First-principles data

We ran HSE06//r2SCAN+rVV10 on the reaction 1/2 Cl2(g) → Cl(surface) on Cl-adsorbed GaAs(110) (θ = 11.8 Cl/nm², initially adsorbate-free surface) (1.35 nm^2 surface supercell) (remark: r2SCAN+rVV10 missed its lab check on metals; a rebuilt layer, which a real surface needn't reach) and found that its mean differential reaction energy over the coverage step from 8.9 per nm² to this coverage is -1.07 eV.
When the reaction 1/2 F2(g) → F(surface) on Si(111), with one F on each top Si atom, after adsorbing 3.5 F per nm² (1.15 nm² cell) is calculated with rev-vdW-DF2//r2SCAN+rVV10 (remark: r2SCAN+rVV10 missed its lab check on metals; a rebuilt layer, which a real surface needn't reach), the ΔE_r averaged over coverage from 0 to this value is -3.62 eV and the mean differential reaction energy over the coverage step from 1.7 per nm² to this coverage is -4.02 eV.
When the reaction O(surface) + H2S(g) → S(surface) + H2O(g) on initially bare rutile SnO2(110), after replacing 2.3 O per nm² by S (1.29 nm² cell) is calculated with RPBE//r2SCAN+rVV10 (remark: not checked against measurements; sensitive to the slab's thickness), the ΔE_r averaged over coverage from 0 to this value is -0.47 eV and the mean differential reaction energy over the coverage step from 1.6 per nm² to this coverage is -0.39 eV.
We ran r2SCAN+rVV10 on the reaction O(surface) + H2S(g) → S(surface) + H2O(g) on initially bare rutile GeO2(110), after replacing 2.8 O per nm² by S (1.07 nm² cell) (remark: not checked against measurements; sensitive to the slab's thickness) and found that its ΔE_r averaged over coverage from 0 to this value is 0.13 eV and its mean differential reaction energy over the coverage step from 1.9 per nm² to this coverage is 0.30 eV.
We ran RPBE//r2SCAN+rVV10 on the reaction S(g) → S(surface) on S adsorbed on clean Rh(100), coverage 10.5 nm⁻² (1.15 nm^2 surface supercell) (remark: r2SCAN+rVV10 missed its lab check; a rebuilt layer, which a real surface needn't reach; r2SCAN+rVV10's magnetism here may be an artefact) and found that its ΔE_r averaged over coverage from 0 to this value is -4.42 eV.
We ran RPBE//r2SCAN+rVV10 on the reaction 1/2 S2(g) → S(surface) on restructured form of adsorbate-free C54-TiSi2(001) after adsorbing 0.6 S per nm² (1.57 nm^2 surface supercell) (remark: not checked against measurements; a rebuilt layer, which a real surface needn't reach) and found that its ΔE_r averaged over coverage from 0 to this value is -2.39 eV.
When the reaction HF(g) → HF(surface, split or whole) on α-quartz SiO2(0001) with 9.7 F per nm², after adsorbing 5.6 HF per nm² (1.44 nm² cell) is calculated with RPBE//r2SCAN+rVV10 (remark: not checked against measurements; a rebuilt layer, which a real surface needn't reach), the ΔE_r averaged over coverage from 0 to this value is -0.35 eV and the mean differential reaction energy over the coverage step from 4.2 per nm² to this coverage is -0.40 eV.
We ran RPBE//r2SCAN+rVV10 on the reaction H2S(g) → S(surface) + H2(g) on initially bare W(110), after adsorbing 10.6 S per nm² (0.85 nm² cell) (remark: r2SCAN+rVV10 missed its lab check) and found that its ΔE_r averaged over coverage from 0 to this value is -1.83 eV.
We ran r2SCAN+rVV10 on the reaction HCl(g) → HCl(surface, split or whole) on β-Si3N4(0001) surface bearing 6.0 OH and 6.0 NH per nm², with 0.7 HCl per nm² adsorbed (1.50 nm^2 surface supercell) (remark: not checked against measurements; the starting surface has a lower form) and found that its ΔE_r averaged over coverage from 0 to this value is -0.56 eV.
When the reaction HF(g) → HF(surface, split or whole) on hydroxylated α-Al2O3(1-102), with 4.1 terminal OH and 4.1 bridging OH per nm², after adsorbing 1.6 HF per nm² (1.22 nm^2 surface supercell) is calculated with RPBE//r2SCAN+rVV10 (remark: not checked against measurements; the starting surface has a lower form), the ΔE_r averaged over coverage from 0 to this value is -1.81 eV and the mean differential reaction energy over the coverage step from 0.8 per nm² to this coverage is -1.81 eV.
When the reaction HCl(g) → HCl(surface, split or whole) on Ge(110):H with one H on every top-layer Ge atom, after uptake of 2.2 HCl per nm² (1.36 nm^2 surface supercell) is calculated with (RPA+rSE)@PBEsol//r2SCAN+rVV10 (remark: r2SCAN+rVV10 missed its lab check on metals; a rebuilt layer, which a real surface needn't reach), the ΔE_r averaged over coverage from 0 to this value is -0.37 eV.
We ran rev-vdW-DF2//r2SCAN+rVV10 on the reaction 1/2 S2(g) → S(surface) on S/NiSi(010) (coverage 0.9 atoms nm⁻², clean starting surface, Pnma cell with b shortest) (1.13 nm^2 surface supercell) (remark: not checked against measurements; a rebuilt layer, which a real surface needn't reach; the starting surface has a lower form) and found that its ΔE_r averaged over coverage from 0 to this value is -2.65 eV.
When the reaction O(surface) + Cl2(g) → 2 Cl(surface) + 1/2 O2(g) on hexagonal La2O3(0001), initially bare, with 0.8 O per nm² each replaced by 2 Cl (1.20 nm^2 surface supercell) is calculated with rev-vdW-DF2//r2SCAN+rVV10 (remark: not checked against measurements), the ΔE_r averaged over coverage from 0 to this value is -1.62 eV.
When the reaction OH(surface) + HF(g) → F(surface) + H2O(g) on GaN(10-10), with one OH on each top Ga and one H on each top N, after replacing 4.1 OH per nm² by F (0.99 nm² cell) is calculated with r2SCAN+rVV10 (remark: not checked against measurements), the ΔE_r averaged over coverage from 0 to this value is -0.26 eV and the mean differential reaction energy over the coverage step from 2.0 per nm² to this coverage is -0.26 eV.
When the reaction H(surface) + 1/2 F2(g) → F(surface) + 1/2 H2(g) on diamond(100)-(2×1), with one H on each dimer atom, after replacing 1.0 H per nm² by F (1.01 nm^2 surface supercell) is calculated with r2SCAN+rVV10 (remark: this method missed its lab check on metals), the ΔE_r averaged over coverage from 0 to this value is -2.17 eV.
We ran RPBE//r2SCAN+rVV10 on the reaction 1/2 S2(g) → S(surface) on S adsorbed on clean Ru(10-10), coverage 6.5 nm⁻² (0.92 nm^2 surface supercell) (remark: r2SCAN+rVV10 missed its lab check; r2SCAN+rVV10's magnetism here may be an artefact) and found that its ΔE_r averaged over coverage from 0 to this value is -2.79 eV and its mean differential reaction energy over the coverage step from 4.4 per nm² to this coverage is -2.41 eV.